{"compound": "gas-phase reaction Al(CH3CH(CH2)CH3)2(CH2CHCH2) → AlH(CH3CH(CH2)CH3)(CH2CHCH2) + CH3C(CH2)CH3", "method": "r2SCAN-D4//PBE0-D3(BJ)", "remark": "the same calculation in ωB97M-V missed its lab check on main-group barriers; a bond opens before this saddle, over an unknown barrier", "transition-state enthalpy relative to reactants at 298 K, one step [kJ/mol]": 101.0}
{"compound": "the reaction CCCC* → 2 C2* on Al/Co-terminated CoAl(110)", "method": "harmonic transition-state theory on RPBE//rev-vdW-DF2", "log10 of the rate constant of the forward reaction in s⁻¹ at 200 °C": -4.0, "log10 of the rate constant of the forward reaction in s⁻¹ at 300 °C": -1.0, "log10 of the rate constant of the forward reaction in s⁻¹ at 400 °C": 1.1}
{"compound": "isolated system of one neutral selenium atom and one neutral krypton atom", "system": "lowest electronic state found, head-on collision, by centre-of-mass energy", "method": "scalar-relativistic CCSD(T)", "remark": "not checked against measurements", "minimum internuclear distance at a collision energy of 1 eV [Å]": 2.509, "minimum internuclear distance at a collision energy of 3 eV [Å]": 2.000, "minimum internuclear distance at a collision energy of 10 eV [Å]": 1.686, "minimum internuclear distance at a collision energy of 30 eV [Å]": 1.416, "minimum internuclear distance at a collision energy of 100 eV [Å]": 1.115, "minimum internuclear distance at a collision energy of 300 eV [Å]": 0.847}
{"compound": "the gas-phase dissociative ionization e⁻ + Fe(CO)3(PH3) → Fe(CO)3⁺ + PH3 + 2 e⁻", "method": "PBE0-D3(BJ)//ωB97X-D3(BJ)", "remark": "not checked against measurements; a ground state's spin is unsure", "reaction threshold energy from thermochemistry at 0 K [eV]": 8.27}
{"compound": "wurtzite ZnO alloyed with Mg at 4.17% of the cation sites", "system": "stress-free, one quasi-random Zn46Mg2O48 cell", "method": "DFT-LDA", "remark": "not checked against measurements", "piezoelectrically stiffened longitudinal sound velocity along the c axis [km/s]": 6.61}
{"compound": "bare Cu(111) versus methylated amorphous SiO2 (a model of SiOCH), with 2.8 Si-CH3 and 1.4 OH per nm²", "system": "initial uptake of tricarbonyl(2,3-dimethylbutadiene)ruthenium after the inhibitor acetic acid (100 Pa; a layer with a one-molecule gap in each cell wherever it stays, which leaves SiOCH with none), precursor at 10 Pa", "method": "transition-state theory on rev-vdW-DF2//r2SCAN+rVV10 (no better than guessing on published processes)", "remark": "this method missed its lab check on sticking probabilities; first steps on ideal surfaces, not a film's selectivity; one patch of a glass that a learned potential made; the slab may have a lower form; this approach missed its lab check on selectivity; uptake on Cu(111) is rough; uptake on SiOCH may be too low", "log10 of the relative uptake rate on Cu(111) versus SiOCH at 150 °C": -12.8}
{"compound": "CH3CHCHN(CH3)CH3 adsorbed on Al-terminated θ-CuAl2(001)", "method": "rev-vdW-DF2", "remark": "this method missed its lab check on binding energies", "G_ads (harmonic), 10 Pa, 200 °C [eV]": -0.07, "G_ads (harmonic), 10 Pa, 300 °C [eV]": 0.24, "G_ads (harmonic), 10 Pa, 400 °C [eV]": 0.55}
{"compound": "Ir", "space_group": "#225", "system": "slip by 1/6[11-2] on (111), under 2% compressive biaxial strain in the plane", "method": "LDA on r2SCAN geometries", "remark": "not checked against measurements", "unstable stacking fault energy γ_usf with relaxation only normal to the slip plane [mJ/m²]": 733, "generalized stacking fault energy (GSFE) at the end of the slip path, relaxed only normal to the fault plane [mJ/m²]": 414}
{"compound": "clean ruthenium (0001) surface", "system": "reaction Hf(NMe2)4 → Hf(NMe2)3* + NMe2* (Hf(NMe2)4 = tetrakis(dimethylamido)hafnium) at a full inhibitor layer of CF3COOH (bound by CF3COOH → C2O2F3* + ½ H2; 6.3 per nm²), less one molecule per cell,, 1.57 nm² cell, gas at 10 Pa", "method": "transition-state theory on rev-vdW-DF2//r2SCAN+rVV10", "remark": "not checked against measurements; the adsorbed precursor is ionized, so this holds only at about one per cell; the inhibitors move aside, over an unknown barrier; with estimated vibrations", "log10[k(250 °C)/s⁻¹] for the adsorbed precursor state reacting": -11.8}
{"compound": "amorphous InGaZnO4 of low density (4.75 g/cm³)", "system": "In atom (neighbours O at 2.10, 2.14, 2.15, 2.20, 2.24 and 2.42 Å; nearest metal In at 3.15 Å; 2.69 Å from the defect) at interstitial H (charge +1; as a hydroxyl; nearest metals In at 2.6 Å, In at 2.7 Å, Zn at 3.0 Å, Zn at 3.6 Å and Zn at 3.8 Å)", "method": "r²SCAN", "remark": "not checked against measurements; a learned potential made the glass; without the cell's charged background, about 0.2 eV higher per unit of positive charge; with the core hole its sign may differ", "initial-state contribution to the In 1s binding energy shift from the average over In atoms in the defect-free film [eV]": 0.33, "In 1s BE shift (initial state only, same atom, defective minus pristine) [eV]": 0.54}
{"compound": "β-Ga₂O₃", "system": "Arᵢ diffusion, path: the lowest for long-range travel along one line, charge 0", "method": "GGA-PBEsol", "remark": "not checked against measurements", "E_m [eV]": 0.29, "pressure derivative of the migration barrier, dE_m/dP [Å^3]": 0.2, "∂E_m/∂ε_biax in the (001) plane, tensile strain positive [meV/%]": -3, "strain sensitivity of the diffusion (migration) barrier, ∂E_m/∂ε, uniaxial stress along [100], tension positive [meV/%]": 8}
{"compound": "adsorbate-free Cu(111)", "system": "Mo atom (in C5MoO5; bonded to 5 C, and to 2 Cu of the surface) of the adsorbed product of the step Mo(CO)6 → Mo(CO)5* + CO*, coverage 1.14 per nm²", "method": "PBEsol ΔSCF on r2SCAN+rVV10 geometries", "remark": "its lab check passed, but had no case like this; its calibration, in a metal, may not carry over; the product may have lower forms; less sure for a transition metal in a compound", "Mo 3d5/2 core-level binding energy relative to E_F (calibrated against one experimental peak) [eV]": 227.90}
{"compound": "antiparallel bilayer of InSe in AbbA CbbC stacking", "system": "sites lettered from the bottom, anions in capitals", "method": "HSE06 on r2SCAN+rVV10 geometries", "remark": "not checked against measurements", "E_VBM relative to the top-surface vacuum level, at k = Γ + 0.15(K − Γ) [eV]": -6.143, "fraction of the VBM probability density in layer 1 from the bottom [%]": 50, "fraction of the VBM probability density in layer 2 from the bottom [%]": 50, "vacuum-aligned CBM at the Gamma point (top-side vacuum reference) [eV]": -4.293, "layer-projected weight of the conduction band minimum (CBM) on layer 1 from the bottom [%]": 50, "layer-projected weight of the conduction band minimum (CBM) on layer 2 from the bottom [%]": 50}
{"compound": "one Na atom on substrate-free monolayer 1H-WS₂ with a W-centred vacancy including three of its first-shell S atoms (cut from the top face)", "method": "RPBE on r2SCAN+rVV10 geometries", "remark": "not checked against measurements", "penetration barrier from above, relative to the landing site [eV]": 1.70, "crossing barrier from the lower face to the upper face, with the landed adatom as initial state [eV]": 1.70}
{"compound": "2H-Se₂W", "space_group": "#194", "system": "Cl(Se)-P(Se) pair, 2H polytype, at the measured lattice, charge 0, atom: Cl with 3 W at 2.47 Å, part of the defect", "method": "HSE06 ΔSCF on r2SCAN geometries", "remark": "such values missed their lab check, which had only other elements", "Cl 2p binding energy minus that of chlorine substituting for selenium in charge state +1 [eV]": -0.48}
{"compound": "Pca2₁ Hf₀.₅Zr₀.₅O₂ with 6.25% Y on cation sites, compensated by vacancies on 1.56% of O sites", "system": "(111) film at +3% biaxial strain, one quasi-random Hf15Zr15Y2O63 cell, uniform polarization reversal with the polar and spacer layers swapping roles", "method": "r2SCAN+rVV10", "remark": "not checked against measurements; the band's highest image may be no saddle", "energy barrier to polarisation reversal, ΔE_b [meV per formula unit]": 22.6}
{"compound": "HF adsorbed on Mo(110), with half a layer of O in threefold hollows (2×1)", "system": "coverage 0.89 per nm², reacted: split into F (on Mo) and H (on Mo), 1 F-H bond opened", "method": "r2SCAN+rVV10", "remark": "not checked against measurements; other products may be lower", "reaction energy for chemisorption from the gas, with reaction at the surface (negative = exothermic) [eV]": -1.61}
{"compound": "HfO₄Zr", "space_group": "#7", "system": "F(O)-Ga(Hf) pair, polar orthorhombic phase, Hf and Zr in alternate (001) planes, charge 0, on the O site with 2 Hf at 2.04 to 2.13 Å and 1 Zr at 2.17 Å, atom: Ga with 6 O at 1.91 to 2.44 Å and 1 F at 2.42 Å, part of the defect", "method": "r2SCAN ΔSCF", "remark": "such values missed their lab check, which had only other elements", "Ga 2p binding energy minus that of gallium substituting for hafnium in charge state -1 [eV]": 0.31, "initial-state Ga 2p binding-energy shift with respect to the Ga_Hf defect with charge -1 [eV]": 0.29, "final-state contribution to the Ga 2p core-level shift relative to Ga on the Hf site in charge state -1 [eV]": 0.02}
{"compound": "6-atom Cu cluster on bare bixbyite In2O3(111)", "system": "lowest form found, unreacted with the surface", "method": "r2SCAN+rVV10", "remark": "this method missed its lab check; rests on an intact structure that is metastable against reacting with the surface", "binding energy relative to separate adsorbed clusters of 4 and 2 atoms (positive if bound) [eV]": 0.97}
{"compound": "Si–O bond cleavage in SiF₃-OGe(OH)₃ (a cluster model of SiGe oxide) by aqueous HF₂⁻", "system": "3 further explicit waters, etchant at 1 mol/L, associative path", "method": "LC-ωPBE-D3(BJ)/SMD//B3LYP-D4", "remark": "this method missed its lab check; the change with temperature is unreliable", "log10 of the per-bond transition state theory rate in s⁻¹ at 80 °C in 1 M etchant": 8.3}
{"compound": "gas-phase dissociative ionization e⁻ + InMeBr → InMe + Br⁺ + 2 e⁻", "method": "r2SCAN-D4//ωB97X-D3(BJ)", "remark": "not checked against measurements", "reaction threshold energy from thermochemistry at 0 K [eV]": 14.33}
{"compound": "NbPd2", "space_group": "Immm", "method": "LAK", "remark": "not checked against measurements", "areal ballistic conductance for transport normal to the (001) plane [×10¹⁵ S/m²]": 0.589, "areal ballistic conductance for transport normal to the (100) plane [×10¹⁵ S/m²]": 1.04, "areal ballistic conductance for transport normal to the (010) plane [×10¹⁵ S/m²]": 0.897, "areal ballistic conductance for transport normal to the (110) plane [×10¹⁵ S/m²]": 1.01, "areal ballistic conductance for transport normal to the (101) plane [×10¹⁵ S/m²]": 1.03, "areal ballistic conductance for transport normal to the (011) plane [×10¹⁵ S/m²]": 0.854}
{"compound": "removal of a neutral CO fragment from Mo(CO)₅(N₂)⁺ in vacuum to leave Mo(CO)₄(N₂)⁺", "method": "ωB97M-V//ωB97X-D3(BJ)", "remark": "not checked against measurements; far from the other functionals", "ΔE_diss(0 K) [eV]": 1.44}
{"compound": "anatase O₂Ti", "space_group": "#141", "system": "Ge(Ti) defect, charge +1, spin 1/2, about Cs symmetry, nucleus: Ge with 6 O at 1.83 to 1.97 Å, part of the defect, 1.97 Å from the atom with the most spin", "method": "DD-PBE0 on HSE06 geometries", "C_Q(⁷³Ge) [MHz]": 13.8, "net unpaired spin inside the atomic Voronoi polyhedron [electrons]": -0.008}